First-principles data

We ran PBE on KMnCrF6 (space group No. 216) and found that its ΔE vs. competing phases is -10 meV/atom.

When CsPbI3 (space group No. 2) is calculated with r2SCAN+rVV10, the ΔE vs. competing phases is 54 meV/atom.

When InOsTcO6 (space group P-421m) is calculated with r²SCAN, the ΔE vs. competing phases is 16 meV/atom.

We ran optB86b-vdW on TmO(OH) (space group No. 31) and found that its ΔE vs. competing phases is 32 meV/atom.